Formula & Symmetry & System & Theory & Remark & Result \\
\hline
TiO₂ in the rutile structure with Ti partially replaced by Zn and Sb (4 and 8, respectively, in 12 formula units) & - & lowest arrangement found, stress-free, space group P42/mnm, the ideal rutile cell's axes a ≤ b & PBEsol & the same calculation in r2SCAN+rVV10 missed its lab check; the gap is narrow, which makes responses unsure; undoped rutile TiO2 comes out much too soft & soft-mode fraction of the ionic dielectric constant along a 0.24; soft-mode share of the b-axis lattice permittivity 0.24; soft-mode share of the c-axis lattice permittivity 0.86 \\
Mo on Si's site near the interface of amorphous SiO2 on monolayer MoS2 & - & 5.3 Å into the amorphous SiO2 from interface 2, at a site bonded to 4 O & HSE06+D3(BJ) & one site in one model; this method missed its lab check & one third of the trace of the 95Mo hyperfine tensor A, atom with the most spin, charge state 0 105.0 MHz \\
fragmentation of surface-bound Rh(CH₂CHCH₂)(CO)₂ into surface-bound Rh(CH₂CHCH₂)(CO) and CO on the (111) face of rhodium initially covered by 7.9 CO/nm² & - & 1.01 nm² cell & harmonic transition-state theory on RPBE//rev-vdW-DF2 & may be too fast, as any rise to the separated fragments isn't counted & log10 γ (reaction probability per gas-phase collision with the surface, no blocking by the layer, 300 °C) -15.8 \\
α-cristobalite SiO2(101) with 4.9 single silanols per nm² & - & reaction O-SiH(NMe2)2* + MeOH → O-SiH(NMe2)(OMe)* + HNMe2 (co-reactant's ligand exchange; following O-H* + SiH(NMe2)3 → O-SiH(NMe2)2* + HNMe2; the grafted Si is bonded to one O of the surface), 1.63 nm² cell & HSE06-D3(BJ)//r2SCAN+rVV10 & r2SCAN+rVV10 missed its lab check on barriers & Ea (from the adsorbed state) 0.97 eV; saddle-point energy relative to the reactant asymptote 0.19 eV; ΔE‡_rev (adsorbed products → TS) 0.99 eV \\
oxygen interstitial in an asymmetric Σ27 CSL boundary of fcc iridium, misorientation angle 35.4°, boundary planes (1 -4 1)/(-11 -4 5) & - & site ranked 112 of 123 from the most stable by a learned potential, 1.06 solute atoms per nm² & PBEsol with spin–orbit coupling + Landauer transport & the same calculation in r2SCAN missed its lab check on pure metals' clean boundaries & segregation-induced change in GB specific resistance 0.097 fΩ m²; specific resistance 0.746 fΩ m²; mean electron reflection probability for incidence from the (1 -4 1) grain 59.2 %; mean electron reflection probability for incidence from the (-11 -4 5) grain 58.9 %; ballistic Landauer conductance per unit area 0.7915 ×10¹⁵ S/m² \\
hydroxylated monoclinic ZrO₂(-111) surface (4.5 bridging OH/nm²) & - & surface Zr atom (bonded to 6 O, and to Br of the adsorbate; 1.5 Å below the adsorbate-free surface's top heavy atom; one of 2 alike) beside intact adsorbed HfBr4, coverage 0.75 per nm² & HSE06 ΔSCF on r2SCAN+rVV10 geometries & its lab check passed, but had no case like this; its calibration, in a metal, may not carry over; a bond of the surface opens; less sure for a transition metal in a compound & EB(Zr 3d5/2) (adsorbate-free surface E_vac = 0, calibrated to one experimental line) 186.24 eV \\
2H-aluminum nitride & - & Ca_Al-Sc_Al pair, charge 0, spin 1/2, about C1 symmetry, nucleus: Sc with 5 N at 2.01 to 2.88 Å, part of the defect, 4.0 Å from the atom with the most spin & PBEsol on HSE06 geometries & not checked against measurements & nuclear quadrupole coupling constant of ⁴⁵Sc -9.14 MHz \\
h-boron nitride & P6₃/mmc & B_N-C_N pair, at the measured lattice, charge 0, spin 1/2, about C1 symmetry, nucleus: B with 2 N at 1.44 to 1.48 Å and 1 B at 1.76 Å, 1.76 Å from the atom with the most spin & DD-PBE0 on HSE06 geometries & - & isotropic component of the boron-11 hyperfine interaction 37.1 MHz; b(¹¹B) (A∥ = a + 2b) 9.33 MHz; ¹¹B nuclear quadrupole coupling eQV_zz/h 3.36 MHz; spin density integrated over the atom's Voronoi cell 0.115 electrons \\
orthorhombic lead zirconate & - & Mo_Zr & r2SCAN & - & Mo–O nearest-neighbour bond length for charge +2 1.83 Å; displacement of Mo from the lattice site in charge state +2 0.07 Å; Mo–O nearest-neighbour bond length for charge +1 1.83 Å; displacement of Mo from the lattice site in charge state +1 0.03 Å; Mo–O nearest-neighbour bond length for charge 0 1.97 Å; displacement of Mo from the lattice site in charge state 0 0.05 Å \\
ferroelectric orthorhombic hafnium oxide & - & F_O-La_Hf pair, charge -1, spin 1/2, on the O site with 3 Hf at a mean 2.10 Å, about C1 symmetry, nucleus: Hf with 6 O at 2.07 to 2.40 Å and 1 F at 2.15 Å, with the most spin & HSE06 & hardly checked against measurements for such a metal; this charge is never the stable one; the electron may be partly the host's own; the orbital term is left out, and may be large; the isotropic part lacks core polarization & ¹⁷⁷Hf Fermi contact hyperfine interaction 6.59 MHz; ¹⁷⁷Hf dipolar HFC A_dip (A∥ = A_iso + 2A_dip) 7.57 MHz \\
amorphous GaZnO_x (Ga/Zn = 2/1) & - & O atom (bonded to 2 Ga and 1 Zn; 2.81 Å from the defect) at interstitial H (charge -1; as H on metal; nearest metals Ga at 1.7 Å, Ga at 1.8 Å, Zn at 2.7 Å, Zn at 3.0 Å and Ga at 3.1 Å) & LAK on r2SCAN geometries & such values missed their lab check; a learned potential made the glass; usually not the lowest form at this charge & ¹⁷O quadrupolar coupling constant C_Q 4.94 MHz \\
SiH3 adsorbed on Ru(0001) precovered with 3.1 Me-amd per nm² & - & 1.59 nm² cell, Me-amd: N,N'-dimethylacetamidinate & rev-vdW-DF2 & this method missed its lab check on clean surfaces & formation energy relative to SiH₄(g) and H₂(g) -2.00 eV \\